Formula  Symmetry  Case  Method  Remark  Result
hydroxylated α-cristobalite SiO2(101) (single silanols, 4.9 OH/nm²)  -  C atom (in C8H19N2OW; bonded to N and 3 C; one of 2 alike) of the adsorbed product of the step O-W(NtBu)2(NMe2)* + H2O → O-W(NtBu)2(OH)* + HNMe2 (earlier: W(NtBu)2(NMe2)2 binds at O-H and loses NMe2 as HNMe2), at a coverage of 0.61/nm²  HSE06 ΔSCF on r2SCAN+rVV10 geometries  its lab check passed, but had no case like this; the product may have lower forms  core-level C 1s binding energy (from the vacuum level of the adsorbate-free surface, calibrated to one measured line) 291.25 eV
activated complex in the gas-phase addition reaction between VOCl3 and H2O that gives V(OH)2Cl3  -  via the spin-singlet route  ωB97X-D3(BJ)  -  magnitude of the imaginary frequency 1392 cm-1; total Hirshfeld charge on the first reactant's atoms -0.06 e
CH3CHCHC adspecies on the Si termination of tetragonal WSi2(112)  -  -  RPBE//rev-vdW-DF2  the same calculation in rev-vdW-DF2 missed its lab check  formation energy (against CH4(g) and H2(g)) 4.28 eV
β-Ga2O3(001) slab in vacuum (6 cation layers, bulk space group C2/m)  -  indexing cell 12.2 × 3.0 × 5.8 Å, surface cell 2×1, HCl coverage per face: 2 per 37 Å²  PBEsol on r2SCAN+rVV10 geometries  not checked against measurements; sensitive to the arrangement of H  magnitude of the difference between its faces' vacuum levels 0.00 eV
(In, Ta) co-doped anatase TiO2 (1 In_Ti + 1 Ta_Ti in 8 f.u.)  -  most stable configuration found, cell and ions fully relaxed, P-42m symmetry, ideal anatase axes (a ≤ b)  PBEsol on r2SCAN+rVV10 geometries  not checked against measurements; its symmetry isn't settled  mean Born effective charge of Ta along a 5.67 e; mean Born effective charge of Ta along b 5.67 e; mean Born effective charge of Ta along c 6.76 e; mean Born effective charge of O along a -3.06 e; mean Born effective charge of O along b -3.06 e; mean Born effective charge of O along c -2.68 e
Cu(111) (clean surface)  -  surface Cu atom (bonded to 9 Cu, and to Br and Ti of the adsorbate; 0.1 Å above the adsorbate-free surface's top heavy atom; one of 2 alike) beside intact adsorbed TiBr4, at a coverage of 1.14/nm²  r2SCAN+rVV10  -  shortest bond length Cu-Cu 2.52 Å; longest bond length Cu-Cu 2.61 Å; bond length Cu-Br (to the adsorbate) 2.53 Å; bond length Cu-Ti (to the adsorbate) 3.19 Å
scission of SiHCl3* into SiCl3* and H* on Si-terminated MnP-type RhSi(011) (cell axes ordered b < a < c)  -  -  harmonic transition-state theory on rev-vdW-DF2  this method missed its lab check on barriers  log10 of the forward rate constant in s⁻¹ (200 °C) 11.8; log10 of the forward rate constant in s⁻¹ (300 °C) 11.9; log10 of the forward rate constant in s⁻¹ (400 °C) 11.9; log10 of the backward rate constant in s⁻¹ (300 °C, per site at unit coverages) 3.9; log10 of the reaction probability per collision from the gas (300 °C) -0.3
bcc Mo asymmetric Σ27 35.4° (1 -4 1)/(-11 -4 5) grain boundary with interstitial C  -  site ranked 21 of 67 by stability with a machine-learned interatomic potential (1 = most stable), 0.79 solute atoms/nm²  RPBE  not checked against measurements  segregation energy from its most stable site in bulk Mo (negative if bound) -1.42 eV
aqueous-phase Si–N bond breaking by HCl in silicon nitride modeled by the Si(OH)3-N(SiH3)2 cluster  -  direct mechanism with no adduct intermediate, 3 additional explicit waters, preformed etchant complex at 1 mol/L  ωB97M-V/SMD//B3LYP-D4  this method missed its lab check  electronic energy of the reactant complex relative to the separated reactants -49.9 kJ/mol; electronic energy of the transition state relative to the separated reactants (Si-Cl forms and Si-N breaks) -1.2 kJ/mol; electronic energy of the product complex relative to the separated reactants -33.3 kJ/mol
Ni substituting for Si at the (112)[1-10] symmetric tilt grain boundary in C11b MoSi2  -  1.22 solute atoms per nm²  RPBE  not checked against measurements  segregation energy from the same sort of site in bulk MoSi2 (negative if bound) (most stable site) -1.06 eV
V_O–Al_Hf defect associate at the (011) wall between head-to-tail 90° domains in polar Pca2₁ Hf0.5Zr0.5O2  -  a twin that exchanges b and c, by the operation (a,c,b), cations ordered in planes that alternate along a, charge +1, defect at (0, 0, 0) and (0.25, -0.25, -0.25) of the non-polar parent's cell, 3-fold O site, one defect per 75 Å² of wall, wall moving with oxygen staying in its cation tetrahedron  HSE06 on r2SCAN+rVV10 geometries  not checked against measurements; the periodic cell distorts the wall's potential step; the wall slides freely from some places; only estimated from the clean wall's barrier; uncorrected for its images' field, which can attract the wall  highest overall climb for the wall to pass the defect (easier direction) 0.846 eV; highest overall climb for the wall to pass the defect (harder direction) 0.846 eV
Ti(NH2)Cl2* fragmentation step giving TiCl2* + NH2* on a TiN(100) slab with an N/Ti mixed termination  -  -  harmonic transition-state theory on rev-vdW-DF2  this method missed its lab check on barriers  log10 of the forward rate constant in s⁻¹ (200 °C) -1.7; log10 of the forward rate constant in s⁻¹ (300 °C) 0.8; log10 of the forward rate constant in s⁻¹ (400 °C) 2.6; log10 of the backward rate constant in s⁻¹ (300 °C, per site at unit coverages) 10.3
indium nitride (InN)  -  substitutional P on the N site (PN)  DD-RSH-CAM  a further charge may be stable; this method missed its lab check  only stable charge 0.00 e
fluorinated α-Al2O3(0001) with 15.3×10¹⁴ F/cm²  -  ligand transfer F* + Ga(CH3)3 → CH3* + GaF(CH3)2, which hands CH3 to a top Al atom (originally bonded to 3 O and 3 F), 1.37 nm^2 surface supercell  HSE06-D3(BJ)//r2SCAN+rVV10  r2SCAN+rVV10 missed its lab check on barriers  activation barrier (from the adsorbed state) 1.76 eV; transition-state energy (relative to the separated reactants) 1.27 eV
silicon carbide (SiC)  P6_3mc  Ga dopant on the Si sublattice at the C core of the 30° Shockley partial on the basal plane, 4H polytype, Burgers vector 1/3⟨1-100⟩, line along ⟨11-20⟩, glide plane (0001), core structure: glide set, with its core atoms paired along the line, one defect per 12.3 Å of line  r2SCAN  this method missed its lab check in Si  binding energy to the dislocation (positive if they attract, Fermi level 0.44 eV above the valence band) 0.53 eV; binding energy to the dislocation (positive if they attract, Fermi level 1.85 eV above the valence band) 0.41 eV
a-InGaZnO4 (cooling rate 270 K/ps)  -  O atom (bonded to 1 In and 3 Zn at 1.94 to 2.22 Å), undefected host, quenched structure no. 5  r2SCAN  such values missed their lab check; a learned potential made the glass; the sign means little, as η is near 1  quadrupole coupling C_Q of ¹⁷O -1.52 MHz; field-gradient asymmetry η 0.92
an O vacancy holding one H in amorphous In-Zn oxide (In:Zn = 2:1)  -  charge +1, with H bonded to In at 1.89 Å, In at 2.08 Å, and 2.67 Å from the nearest O  r2SCAN  a learned potential made the glass; this method's wavenumbers just missed their lab check  highest harmonic wavenumber of H 1258 cm-1; Bader charge of H -0.45 e
Cl/Co(0001) adlayer system with atomic Cl  -  cell cross-section 0.85 nm^2  RPBE//rev-vdW-DF2  not checked against measurements  mean formation energy per adsorbate (1.2 per nm², against Cl2(g)) -1.90 eV; mean formation energy per adsorbate (2.4 per nm², against Cl2(g)) -1.88 eV; mean formation energy per adsorbate (4.7 per nm², against Cl2(g)) -1.86 eV; mean formation energy per adsorbate (5.9 per nm², against Cl2(g)) -1.81 eV; mean formation energy per adsorbate (7.1 per nm², against Cl2(g)) -1.73 eV; mean formation energy per adsorbate (8.2 per nm², against Cl2(g)) -1.65 eV
the reaction CH3NCH2* → CH3N* + CH2* on Si-terminated CoSi2(111)  -  -  r2SCAN+rVV10//rev-vdW-DF2  the same calculation in rev-vdW-DF2 missed its lab check  activation barrier from the adsorbed reactant 1.01 eV; energy of the transition state relative to the gas-phase reactant -0.76 eV
Si(111), with one H on each top Si atom  -  Cl atom (in ClF, which has no bond to the surface; bonded to F) of reacted ClF3 (split into ClF (with no bond to the surface) and 2 × F (on Si)), coverage 0.87 per nm²  PBEsol ΔSCF on r2SCAN+rVV10 geometries  other products may be lower; less sure, as electrons probably drifted into a level that the hole pulls down; a charge-transfer final state, so the main line may lie higher  core-level Cl 2p3/2 binding energy (from the vacuum level of the adsorbate-free surface, calibrated to one measured line) 204.23 eV
cyclo[CH(SiI2)CHCHCHCH](ads) → C5H5(ads) + SiI2(ads) over Ni/Si-terminated NiSi (111)  -  -  harmonic transition-state theory on RPBE//rev-vdW-DF2  the surface itself rearranges; a bond is so stretched that an adsorbate may be little more than its pieces  log10 of the backward rate constant in s⁻¹ (300 °C, per site at unit coverages) 3.8
gaseous In(allyl)Me  -  name: (allyl)(methyl)indium  ωB97M-V without VV10//ωB97X-D3(BJ)  -  dipole moment 0.80 D
hydroxylated monoclinic HfO2(-111) surface (2.3 terminal OH/nm², 2.3 bridging OH/nm²)  -  surface O atom (bonded to 2 Hf, and to Hf of the adsorbate; 0.6 Å below the adsorbate-free surface's top heavy atom) beside the adsorbed product of the step O-H* + O-Hf(MeCp)2(OMe)* → (O)2Hf(MeCp)2* + MeOH (earlier: Hf(MeCp)2Me(OMe) binds at O-H and loses Me as CH4), at a coverage of 0.76/nm²  PBEsol ΔSCF on r2SCAN+rVV10 geometries  its lab check passed, but had no case like this; the product may have lower forms  core-level O 1s binding energy (from the vacuum level of the adsorbate-free surface, calibrated to one measured line) 535.34 eV; core-level O 1s binding-energy shift (relative to the substrate's own line) -0.01 eV
F-doped amorphous In-Zn-O (one F_O, In:Zn = 1:2)  -  mean over sites, EF = E_CBM, vs. ½F2 and ½O2  HSE06 (relaxed in HSE06)  a learned potential made the glass; not checked against measurements; some sites trap no further electrons  formation energy (charge +1) -1.23 eV
the gas-phase dissociation GaMe2(dmp)⁺ → GaMe(dmp)⁺ + CH3  -  dmp: 3-dimethylaminopropyl  ωB97M-V//ωB97X-D3(BJ)  not checked against measurements  dissociation energy at 0 K 0.70 eV
H interstitial in an amorphous In-Zn mixed oxide (In:Zn = 5:1 by moles of metal)  -  N = 174 atoms, sample 6  HSE06  a learned potential made the glass; not checked against measurements; the RPA puts such levels lower in energy  transition level below conduction band (+1/-1, between each charge's most stable site, counting only the hydride at -1) -1.30 eV; transition level below conduction band (+1/-1, between each charge's most stable site) -1.18 eV
layered hexagonal (held flat) Al0.67Sc0.33N with Gd on 12.5% of the cation sites  -  stress-free, one quasi-random Al26Sc16Gd6N48 cell  LDA  not checked against measurements  energy relative to the wurtzite phase 73.3 meV per formula unit
the aqueous equilibrium [Cu(H2O)4]⁺ + C2H3N3 ⇌ [Cu(C2H3N3)(H2O)2]⁺ + 2 H2O  -  ligand, in any protonation state: 1,2,3-triazole  ωB97M-V/SMD//B3LYP-D4 with no outer waters  this method missed its lab check; the method's mean absolute error on like measurements is 8.1 log units  log10 of the binding constant at 25 °C 4.9; standard Gibbs energy of reaction at 25 °C -27.9 kJ/mol
Ir(111) surface with a 1/4 ML (2×2) oxygen overlayer in fcc hollow sites  -  C atom (bonded to 3 H and N; one of 8 alike) of intact adsorbed Ti(NMe2)4, at a coverage of 0.98/nm²  r2SCAN on r2SCAN+rVV10 geometries  partly dissociated, with a bond stretched by over 18%  Bader charge of C (ground state) 0.28 e; Bader charge of C (with the core hole, counting its charge) -0.81 e; adsorbate's gain of Bader electrons with the core hole (which overstates the charge transfer) 0.54; range of the initial-state C 1s shifts over the like atoms (highest less lowest) 0.69 eV
amorphous Si3N4 film surface with NH2 and NH site densities of 4.3 and 4.3 nm⁻², respectively  -  reaction N-H* + Si2Cl6 → N-SiCl3* + SiHCl3, supercell area 1.16 nm², p_gas = 10 Pa  transition-state theory on ωB97M-V//r2SCAN+rVV10  r2SCAN+rVV10 missed its lab check on sticking probabilities; a higher saddle may lie on the way; includes a surface proton's move; its edge-sharing tetrahedra may be unusually reactive; one patch of a glass that a learned potential made; the slab has a lower form; with estimated vibrations  log10 of the net rate per site in s⁻¹, ignoring competing reactions (150 °C) 3.2; log10 of the net rate per site in s⁻¹, ignoring competing reactions (250 °C) 2.5; log10 of the net rate per site in s⁻¹, ignoring competing reactions (350 °C) 1.8; log10 of the net rate per site in s⁻¹, ignoring competing reactions (450 °C) 1.3
the reaction C2H6* → 2 CH3* on Rh(211)  -  -  RPBE//rev-vdW-DF2  the reactant is unbound in this method, so this means little  activation barrier from the adsorbed reactant 1.65 eV
pair of neutral Ar and K atoms in vacuum  -  lowest-lying state found, central collision (b = 0), energy in the centre-of-mass frame  scalar-relativistic Hartree-Fock  not checked against measurements  distance of closest approach (at 1 eV) 2.461 Å; distance of closest approach (at 3 eV) 2.123 Å; distance of closest approach (at 10 eV) 1.760 Å; distance of closest approach (at 30 eV) 1.407 Å; distance of closest approach (at 100 eV) 1.001 Å; distance of closest approach (at 300 eV) 0.728 Å